DFT results

single W adatom on Zr-substituted Cu(111) (Zr in 1/4 of the top layer)
functional: PBEsol
remark: the same calculation in r2SCAN+rVV10 missed its lab check on metal adatoms; the adatom is metastable, as it's lower once it enters or rearranges the surface; the added element's arrangement is assumed
adsorption energy referenced to the isolated gas-phase atom (negative if bound): -5.071 eV

single W adatom on W(110) with 25% of the surface-layer atoms replaced by Zr
functional: r2SCAN+rVV10
remark: this method missed its lab check on metal adatoms; the added element's arrangement is assumed
adsorption energy referenced to the isolated gas-phase atom (negative if bound): -6.898 eV

a single Al adatom on monolayer MoTe2
functional: rev-vdW-DF2
remark: the same calculation in r2SCAN+rVV10 missed its lab check on metal adatoms; the program warned about an electronic state
adsorption energy referenced to the isolated gas-phase atom (negative if bound): -1.334 eV

isolated Ag adatom on strained Ru(0001) (in-plane ε<sub>xx</sub> = ε<sub>yy</sub> = −1.5%)
functional: r2SCAN+rVV10
remark: this method missed its lab check on metal adatoms; the program warned about an electronic state
adsorption energy referenced to the isolated gas-phase atom (negative if bound): -2.996 eV

a single Pt adatom on monolayer WS2 under 3% of biaxial tension
functional: rev-vdW-DF2
remark: the same calculation in r2SCAN+rVV10 missed its lab check on metal adatoms
adsorption energy referenced to the isolated gas-phase atom (negative if bound): -3.005 eV

adsorbed Mg monomer on fully H-capped Si(111) (one H per topmost Si)
functional: PBEsol
remark: the same calculation in r2SCAN+rVV10 missed its lab check on metal adatoms
adsorption energy referenced to the isolated gas-phase atom (negative if bound): -0.123 eV

a single Au adatom on Rh(111) under 1.5% of biaxial compression
functional: PBEsol
remark: the same calculation in r2SCAN+rVV10 missed its lab check on metal adatoms
adsorption energy referenced to the isolated gas-phase atom (negative if bound): -3.321 eV

Ir/Au(111) (single adatom, 1.5% biaxial tensile strain)
functional: r2SCAN+rVV10
remark: this method missed its lab check on metal adatoms; functionals disagree on its spin
adsorption energy referenced to the isolated gas-phase atom (negative if bound): -3.802 eV

isolated Na adatom on the bare InAs(110) surface
functional: r2SCAN+rVV10
remark: this method missed its lab check on metal adatoms
adsorption energy referenced to the isolated gas-phase atom (negative if bound): -1.696 eV

a single Co adatom on monolayer h-BN under 3% of biaxial tension
functional: HSE06+D3(BJ)//r2SCAN+rVV10
remark: the same calculation in r2SCAN+rVV10 missed its lab check on metal adatoms
adsorption energy referenced to the isolated gas-phase atom (negative if bound): -0.263 eV

isolated Nb adatom on the bare RuAl(110) surface
functional: RPBE
remark: the same calculation in r2SCAN+rVV10 missed its lab check on metal adatoms
adsorption energy referenced to the isolated gas-phase atom (negative if bound): -5.874 eV

Pb/Ag(111) (single adatom)
functional: RPBE
remark: the same calculation in r2SCAN+rVV10 missed its lab check on metal adatoms
adsorption energy referenced to the isolated gas-phase atom (negative if bound): -2.106 eV

isolated Pt adatom on strained Ta(110) (in-plane ε<sub>xx</sub> = ε<sub>yy</sub> = −3%)
functional: RPBE
remark: the same calculation in r2SCAN+rVV10 missed its lab check on metal adatoms
adsorption energy referenced to the isolated gas-phase atom (negative if bound): -6.539 eV

a single Ti adatom on Ir(110)
functional: r2SCAN+rVV10
remark: this method missed its lab check on metal adatoms; the program warned about an electronic state; the slab's magnetism may be an artefact
adsorption energy referenced to the isolated gas-phase atom (negative if bound): -7.069 eV

single vanadium adatom supported on monolayer SnS<sub>2</sub> in the 1T phase
functional: PBEsol
remark: the same calculation in r2SCAN+rVV10 missed its lab check on metal adatoms
adsorption energy referenced to the isolated gas-phase atom (negative if bound): -5.341 eV

isolated Si adatom on the bare NiAl(110) surface
functional: r2SCAN+rVV10
remark: not checked against measurements
adsorption energy referenced to the isolated gas-phase atom (negative if bound): -4.559 eV

one Pt ad-atom on Pt(111), θ_Cl = 1/4
functional: PBEsol
remark: the same calculation in r2SCAN+rVV10 missed its lab check on metal adatoms; the adatom is metastable, as it's lower once it enters or rearranges the surface; the clean slab's structure differs between functionals; the added element's arrangement is assumed
adsorption energy referenced to the isolated gas-phase atom (negative if bound): -6.146 eV

single Ta adatom on 1L-WSe<sub>2</sub>
functional: r2SCAN+rVV10
remark: this method missed its lab check on metal adatoms; the adatom is metastable, as it's lower once it enters or rearranges the surface
adsorption energy referenced to the isolated gas-phase atom (negative if bound): -1.984 eV

single Al adatom on Al(111) under 1.5% biaxial compressive strain
functional: PBEsol
remark: the same calculation in r2SCAN+rVV10 missed its lab check on metal adatoms
adsorption energy referenced to the isolated gas-phase atom (negative if bound): -2.885 eV

isolated Pt adatom on strained Ti(0001) (in-plane ε<sub>xx</sub> = ε<sub>yy</sub> = −3%)
functional: PBEsol
remark: the same calculation in r2SCAN+rVV10 missed its lab check on metal adatoms; probably depends on the cell's size; the program warned about an electronic state; the clean slab's structure differs between functionals
adsorption energy referenced to the isolated gas-phase atom (negative if bound): -7.947 eV

single silver adatom on the germanium (100)-(2×1) surface with one hydrogen atom bonded to every dimer atom
functional: rev-vdW-DF2
remark: the same calculation in r2SCAN+rVV10 missed its lab check on metal adatoms; it lies within the top layers, so is no ordinary adatom
adsorption energy referenced to the isolated gas-phase atom (negative if bound): -1.086 eV

H/Os(0001) (single adatom)
functional: PBEsol
remark: not checked against measurements
adsorption energy referenced to the isolated gas-phase atom (negative if bound): -3.050 eV

In/TiN(111) (Ti-terminated, clean), single adatom
functional: rev-vdW-DF2
remark: the same calculation in r2SCAN+rVV10 missed its lab check on metal adatoms
adsorption energy referenced to the isolated gas-phase atom (negative if bound): -3.061 eV

Si/Mo(100) (single adatom)
functional: PBEsol
remark: not checked against measurements
adsorption energy referenced to the isolated gas-phase atom (negative if bound): -7.209 eV